## BiLa₂SbO₈ in No. 5
PBEsol+D3(BJ) results
remark: doubtful: it includes the strain energy of another functional's geometry
energy of mixing from LaBiO4 and LaSbO4 in the C2/c structure: 5.376 meV/atom